Calculated properties

Task: estimate the r²SCAN result for Cu2ZrO5 (space group P2_1/m, #11).
Answer: density 5.57 g/cm³, energy above competing phases 69 meV/atom and cohesive energy 5.19 eV/atom

Task: estimate the r2SCAN+U result for KCr2OsO6 (space group P6_322, #182).
Answer: volume 14.8 Å³ per atom

Q: What does r2SCAN+rVV10 give for La4NiSb5 (space group P4/nmm, #129) (non-spin-polarized)?
A: The calculated band gap is 0.00 eV.

Q: What does r²SCAN give for CoIr (space group I4_1/amd, #141)?
A: The density is 16.51 g/cm³, the energy above competing phases is 60 meV/atom, the cohesive energy is 5.87 eV/atom and the states at Fermi level is 0.95 per eV per atom.

Task: estimate the r²SCAN result for TiFePd6 (space group P6_3/mmc, #194).
Answer: volume 14.6 Å³ per atom

Q: What does r2SCAN+rVV10 give for CrRuTe3 (space group Pm, #6) (remark: the magnetic order is undecided)?
A: The net magnetic moment is 0.69 μB per atom.

Q: What does r²SCAN give for K2Ba2GaGe2 (space group C2/m, #12)?
A: The net magnetic moment is 0.00 μB per atom.

Task: estimate the r²SCAN result for MnVWTe6 (space group P3m1, #156).
Answer: formation energy -0.28 eV per atom

Q: What does r²SCAN give for SrMn3HfN5 (space group Cmcm, #63)?
A: The density is 6.77 g/cm³, the energy above competing phases is 45 meV/atom, the cohesive energy is 5.14 eV/atom and the states at Fermi level is 0.17 per eV per atom.

Q: What does PBEsol+DMFT at 600 K, paramagnetic give for CrNb5WO4 (space group P4/mmm, #123) (double counting: following, bands: pbesol, kelvin: 600)?
A: The paramagnet's gap by DMFT is 0.0 eV, the lasting local moment by DMFT is 2.38 μB and the instantaneous local moment by DMFT is 3 μB.

Q: What does PBEsol+DMFT at 600 K with a fixed double counting give for V3C2 (space group Cmcm, #63)?
A: The magnetic ions' share of the states at the poorer edge of the gap by DMFT, taken as 0 if there is no gap or a wide band sets it is 0.00 %.

Q: What does r²SCAN give for Ca2SnPF3 (space group P-3m1)?
A: The density is 3.76 g/cm³, the energy above competing phases is 15 meV/atom and the cohesive energy is 4.85 eV/atom.